{"formula": "X1-Lu2O5Si", "case": "electrons", "xc": "r2SCAN + SOC", "thermopower at 600 K for a doping level of 1e+18 cm⁻³ [μV K⁻¹]": -489, "thermopower at 600 K for a doping level of 1e+19 cm⁻³ [μV K⁻¹]": -294, "thermopower at 600 K for a doping level of 1e+20 cm⁻³ [μV K⁻¹]": -121}
{"formula": "B4F2O6Sr", "sg": "P-1", "case": "electrons", "xc": "r2SCAN + SOC", "thermopower at 600 K for a doping level of 1e+18 cm⁻³ [μV K⁻¹]": -528, "thermopower at 600 K for a doping level of 1e+19 cm⁻³ [μV K⁻¹]": -332, "thermopower at 600 K for a doping level of 1e+20 cm⁻³ [μV K⁻¹]": -151}
{"formula": "AgOCN", "sg": "P21/m", "case": "electrons", "xc": "HSE06 + SOC", "thermopower at 600 K for a doping level of 1e+18 cm⁻³ [μV K⁻¹]": -697, "thermopower at 600 K for a doping level of 1e+19 cm⁻³ [μV K⁻¹]": -499, "thermopower at 600 K for a doping level of 1e+20 cm⁻³ [μV K⁻¹]": -306, "thermopower at 600 K for a doping level of 1e+21 cm⁻³ [μV K⁻¹]": -139}
{"formula": "I3O9Sc", "sg": "R-3", "case": "electrons", "xc": "HSE06 + SOC", "thermopower at 600 K for a doping level of 1e+18 cm⁻³ [μV K⁻¹]": -736, "thermopower at 600 K for a doping level of 1e+19 cm⁻³ [μV K⁻¹]": -537, "thermopower at 600 K for a doping level of 1e+20 cm⁻³ [μV K⁻¹]": -341, "thermopower at 600 K for a doping level of 1e+21 cm⁻³ [μV K⁻¹]": -153}
{"formula": "johachidolite AlB3CaO7", "case": "electrons", "xc": "HSE06 + SOC", "thermopower at 600 K for a doping level of 1e+18 cm⁻³ [μV K⁻¹]": -563, "thermopower at 600 K for a doping level of 1e+19 cm⁻³ [μV K⁻¹]": -366, "thermopower at 600 K for a doping level of 1e+20 cm⁻³ [μV K⁻¹]": -182, "thermopower at 600 K for a doping level of 1e+21 cm⁻³ [μV K⁻¹]": -63}
{"formula": "ordered CuGaTe0.5S1.5", "sg": "C2", "case": "electrons", "xc": "r2SCAN + SOC", "thermopower at 600 K for a doping level of 1e+18 cm⁻³ [μV K⁻¹]": -352, "thermopower at 600 K for a doping level of 1e+19 cm⁻³ [μV K⁻¹]": -170, "thermopower at 600 K for a doping level of 1e+20 cm⁻³ [μV K⁻¹]": -61}
{"formula": "chalcostibite CuS2Sb", "sg": "Pnma", "case": "electrons", "xc": "r2SCAN + SOC", "remark": "The undoped crystal's own electrons and holes change the coefficient by 10 μV/K or more up to 10¹⁸ per cm³ at 900 K, and the second set's often at heavier doping and lower temperature too. Those values hang on the gap, and on giving electrons and holes the same relaxation time. r2SCAN usually makes a gap too narrow. HSE06 gives these bands a gap of 1.60 eV", "thermopower at 600 K for a doping level of 1e+18 cm⁻³ [μV K⁻¹]": -712, "thermopower at 600 K for a doping level of 1e+19 cm⁻³ [μV K⁻¹]": -514, "thermopower at 600 K for a doping level of 1e+20 cm⁻³ [μV K⁻¹]": -318, "thermopower at 600 K for a doping level of 1e+21 cm⁻³ [μV K⁻¹]": -131}
{"formula": "BaSrO2", "sg": "P4/mmm", "case": "holes", "xc": "r2SCAN + SOC", "thermopower at 600 K for a doping level of 1e+18 cm⁻³ [μV K⁻¹]": 692, "thermopower at 600 K for a doping level of 1e+19 cm⁻³ [μV K⁻¹]": 495, "thermopower at 600 K for a doping level of 1e+20 cm⁻³ [μV K⁻¹]": 302, "thermopower at 600 K for a doping level of 1e+21 cm⁻³ [μV K⁻¹]": 143}
{"formula": "AsMg3N", "sg": "P4/mbm", "case": "holes", "xc": "HSE06 + SOC", "thermopower at 600 K for a doping level of 1e+18 cm⁻³ [μV K⁻¹]": 553, "thermopower at 600 K for a doping level of 1e+19 cm⁻³ [μV K⁻¹]": 358, "thermopower at 600 K for a doping level of 1e+20 cm⁻³ [μV K⁻¹]": 183, "thermopower at 600 K for a doping level of 1e+21 cm⁻³ [μV K⁻¹]": 82}
{"formula": "Cu2S3SeSnZn", "sg": "P1", "case": "holes", "xc": "HSE06 + SOC", "thermopower at 600 K for a doping level of 1e+18 cm⁻³ [μV K⁻¹]": 660, "thermopower at 600 K for a doping level of 1e+19 cm⁻³ [μV K⁻¹]": 463, "thermopower at 600 K for a doping level of 1e+20 cm⁻³ [μV K⁻¹]": 274, "thermopower at 600 K for a doping level of 1e+21 cm⁻³ [μV K⁻¹]": 116}
{"formula": "Mo3Te2S4", "sg": "P3m1", "case": "holes", "xc": "HSE06 + SOC", "thermopower at 600 K for a doping level of 1e+18 cm⁻³ [μV K⁻¹]": -2, "thermopower at 600 K for a doping level of 1e+19 cm⁻³ [μV K⁻¹]": -2, "thermopower at 600 K for a doping level of 1e+20 cm⁻³ [μV K⁻¹]": -1, "thermopower at 600 K for a doping level of 1e+21 cm⁻³ [μV K⁻¹]": 14}
{"formula": "Ba3SnO5", "sg": "I4/mcm", "case": "holes", "xc": "r2SCAN + SOC", "thermopower at 600 K for a doping level of 1e+18 cm⁻³ [μV K⁻¹]": 801, "thermopower at 600 K for a doping level of 1e+19 cm⁻³ [μV K⁻¹]": 603, "thermopower at 600 K for a doping level of 1e+20 cm⁻³ [μV K⁻¹]": 404, "thermopower at 600 K for a doping level of 1e+21 cm⁻³ [μV K⁻¹]": 205}